DFT results

4H-SiC slab with SiO2-covered polar surfaces, C atom (bonded to 4 Si at 1.85 to 1.90 Å; 3.4 Å from the defect's centre; 0.7 Å into the 4H-SiC from the interface at the C face (000-1) of 4H-SiC) at interstitial H (charge -1; 1.7 Å into the amorphous SiO2 from the interface at the C face (000-1) of 4H-SiC) in a stack by HSE06 (remark: one small model of the interface; atoms move off their sites) -> q_IAO(C) in the ground state -1.11 e